First-principles data

Formula  Symmetry  Theory  Band gap temperature coefficient near 300 K at fixed lattice (r2SCAN phonons) [meV/K]
orthorhombic lithium gallium disulfide  -  r²SCAN  -0.929
In<sub>2</sub>GaAlP<sub>4</sub>  I-42m, tetragonal  r²SCAN  -0.353
ZnInGaSe4  I-4  r²SCAN  -0.492